Computed values

Compound; Space group; System; Method; Remark; Result
RbMnTe2; I-4m2, no. 119; under biaxial strain of +3% in the (001) plane, other dimensions fixed; DFT (PBEsol); doubtful; E_strained − E_unstrained 9.766 meV/atom
SnPbSi2Ge4; Fmm2; -4.5% biaxial strain in the (001) plane, other dimensions held; GFN1-xTB (tight binding); -; "E_strained − E_unstrained 54.21 meV/atom; average in-plane stress (σ_xx + σ_yy)/2 (tensile > 0) -7.942 GPa"
Hf4C3N; R-3m, no. 166; (11-20) in-plane biaxial strain of -2.4%; DFT (PBEsol); doubtful; E_strained − E_unstrained 26.95 meV/atom
HfPtS4; P2/m, no. 10; under biaxial strain of +2% in the (100) plane, other dimensions fixed; PBE+D3(BJ); -; "E_strained − E_unstrained 7.282 meV/atom; average in-plane stress (σ_xx + σ_yy)/2 (tensile > 0) 3.043 GPa"
ordered Ge1.5Si1.5N4; R3, no. 146; (0001) in-plane biaxial strain of -3%; DFT (PBEsol); -; "E_strained − E_unstrained 31.87 meV/atom; average in-plane stress (σ_xx + σ_yy)/2 (tensile > 0) -16.48 GPa"
zinc-blende HgSe; F-43m; +1.2% biaxial strain in the (001) plane; DFT (r2SCAN); -; "E_strained − E_unstrained 0.818 meV/atom; average in-plane stress (σ_xx + σ_yy)/2 (tensile > 0) 0.395 GPa"
δ-AuSn; -; shear strain of +4.5% between the [0001] and [11-20] directions; PET-OMat-S (machine-learned potential); -; "E_strained − E_unstrained 3.167 meV/atom; shearing stress 0.948 GPa"
CaMgGe; F-43m; -1% biaxial strain in the (111) plane; DFT (r2SCAN); -; "E_strained − E_unstrained 1.569 meV/atom; average in-plane stress (σ_xx + σ_yy)/2 (tensile > 0) -0.893 GPa"